Calculated properties

As measured, Fe2VO4 (spinel, Fd-3m) has a saturation moment per atom of 0.109 μB (4.2 K). With r²SCAN+U, we obtain for Fe2VO4 in Imma a magnetic moment of 0.14 μB/atom. With HSE, we obtain for GeRuO4 in I41md a magnetic moment of 0.00 μB/atom. Calculations on Cu3PaS4 in P-43m with r²SCAN yield a magnetic moment of 0.00 μB/atom. With GGA-PBE, we obtain for Li<sub>3</sub>ReO<sub>5</sub> in #2 a magnetic moment of 0.00 μB/atom. With r²SCANh, we obtain for NaZnAlN2 in P2/m a magnetic moment of 0.00 μB/atom. With r²SCAN, we obtain for Ag<sub>2</sub>BiCu<sub>2</sub>Pd<sub>2</sub>O<sub>8</sub> in #69 a magnetic moment of 0.16 μB/atom. With GGA-PBEsol, we obtain for Ti2NiP2 in Pmn21 a magnetic moment of 0.00 μB/atom. Calculations on BaCo5Ga6 in P6/mmm with r²SCAN (remark: the magnetic order is undecided) yield a magnetic moment of 0.00 μB/atom. With vdW-DF-cx, we obtain for ZrTe3 in P21/m a magnetic moment of 0.00 μB/atom. With HSE, we obtain for PdGeTeO6 in P312 a magnetic moment of 0.00 μB/atom. Calculations on AgBI<sub>4</sub> in #41 with r²SCAN+rVV10 yield a magnetic moment of 0.00 μB/atom. Calculations on RbAl(OH)<sub>4</sub> in #82 with r²SCAN+rVV10 yield a magnetic moment of 0.00 μB/atom. Calculations on CdInGaS<sub>4</sub> in #160 with HSE06+D3 yield a magnetic moment of 0.00 μB/atom. Calculations on CaAu<sub>2</sub>O<sub>4</sub> in #88 with r²SCAN yield a magnetic moment of 0.00 μB/atom. Calculations on FeO(OH)<sub>2</sub> in #1 with r²SCAN+U yield a magnetic moment of 0.00 μB/atom. Calculations on NaBe<sub>2</sub>NF<sub>2</sub> in #164 with r²SCAN+rVV10 yield a magnetic moment of 0.00 μB/atom. With r²SCAN+rVV10, we obtain for NaAuS in Cmcm a magnetic moment of 0.00 μB/atom. With r²SCAN, we obtain for Lu<sub>5</sub>Ni<sub>2</sub>In<sub>4</sub> in #55 a magnetic moment of 0.00 μB/atom. Calculations on Ag<sub>2</sub>SnCl<sub>6</sub> in #163 with r²SCAN+rVV10 yield a magnetic moment of 0.00 μB/atom. With r²SCAN+U, we obtain for CoMnTeO<sub>6</sub> in #113 (remark: the magnetic order is undecided) a magnetic moment of 0.33 μB/atom. Calculations on UAlSi in #119 with r²SCAN (remark: the magnetic order is undecided) yield a magnetic moment of 0.01 μB/atom. Calculations on V<sub>6</sub>AlGe in #200 with r²SCAN yield a magnetic moment of 0.30 μB/atom. Calculations on potassium hexachloroniobate(IV) in #128 with r²SCAN+rVV10 (remark: the magnetic order is undecided) yield a magnetic moment of 0.11 μB/atom. Calculations on In6Ge2OsO8 in Fm-3m with GGA-PBE yield a magnetic moment of 0.00 μB/atom. Calculations on zirconium(IV) nitride in #12 with GGA-PBE yield a magnetic moment of 0.00 μB/atom. Calculations on CdS2O7 in P-1 with r²SCAN yield a magnetic moment of 0.00 μB/atom. Calculations on Ta4ReOs3 in Im-3m with GGA-PBE yield a magnetic moment of 0.00 μB/atom. Calculations on AgIn<sub>2</sub>S<sub>3</sub>Cl in #166 with r²SCAN+rVV10 yield a magnetic moment of 0.00 μB/atom. With r²SCAN, we obtain for CaCu<sub>3</sub>O<sub>4</sub> in #223 a magnetic moment of 0.00 μB/atom. Calculations on Cd<sub>2</sub>Mn<sub>3</sub>O<sub>8</sub> in #12 with GGA-PBE yield a magnetic moment of 0.00 μB/atom. With r²SCANh, we obtain for BaZnAs<sub>2</sub> in #44 a magnetic moment of 0.00 μB/atom. Calculations on BaLaSbO<sub>4</sub> in #107 with r²SCAN yield a magnetic moment of 0.00 μB/atom.